Simulation summary

r²SCAN+rVV10 predicts that Cs2SiSe3 (C2/m) has an energy separation between the two highest valence bands of 0.00 eV.
HSE06 gives PbBa3F8 (I4/mmm, tetragonal) a theoretical band-gap energy of 6.9 eV.
r²SCAN+U predicts that Pu2BrCl4 (R-3m) has a ΔHf of -2.3 eV/atom.
HSE06 gives hauerite (MnS2) (Pa-3) a theoretical minimum direct band gap of 2.40 eV.
r²SCAN+rVV10 gives Re2K4OCl10 (I4/mmm, tetragonal) a spacing between the uppermost valence band and the next one of like spin of 0.00 eV.
r²SCAN predicts that Y4As2PS (P2/m, monoclinic) has a perceptual lightness L* of 61, an a* (CIELAB colour) of -2, a b* value of -4 and a C*ab of 4.
r²SCAN shifted to the HSE06 gap + spin-orbit coupling gives GeAt2 (R-3m, rhombohedral) a theoretical absorption edge offset above Eg of 0.14 eV, a direct absorption onset at α = 10 μm⁻¹ of 1.81 eV, a direct optical absorption coefficient α at λ = 589 nm of 20 per μm and a maximum theoretical PV efficiency for a 0.5-micrometer-thick absorber (direct absorption only) of 29.1 %.
r²SCAN + spin-orbit coupling predicts that AlY3S6 (Cmc21, orthorhombic) has a hole-band spin splitting of 0.00 meV and a spin-splitting energy ΔE (CB) of 0.00 meV.
r²SCAN predicts that Fe3Au4 (I4/mmm) has a net spin moment of 1.3 μB per atom.
r²SCAN gives IrNi2W (Pmmn, orthorhombic) an unscreened free-carrier plasma energy ħω_p of 3.79 eV, a lowest of the three principal unscreened plasma energies of 2.84 eV, a lowest bulk plasmon energy of 15.60 eV, an absorptance averaged over the solar spectrum in the opaque limit of 37 %, a T_lum (film thickness 10 nm) of 10 % and an energy width ΔE of the hyperbolic window of 0.00 eV.
r²SCAN predicts that GaRbH3 (Imm2, orthorhombic) has a hole effective mass along the a axis of 0.75 m_e and a hole mass parallel to the c-axis of 26 m_e.
r²SCAN predicts that CaHfF6 (Cmme) has an electron mass parallel to the b-axis of 4.6 m_e, a me* along a of 9.3 m_e and an electron effective mass along the c axis of 45 m_e.